Computed values

Compound & System & Theory & B-O distance (bond that the reaction forms) [Å] & B-O Mayer bond order (bond that the reaction forms) \\
\hline
transition state of the gas-phase ligand exchange Pt(acac)2 + BCl3 → Pt(acac)Cl + BCl2OC(CH3)(CHC(CH3)(O)) & singlet path, step 2 of 2; acac: acetylacetonate & ωB97X-D3(BJ) & 1.37 & 1.27 \\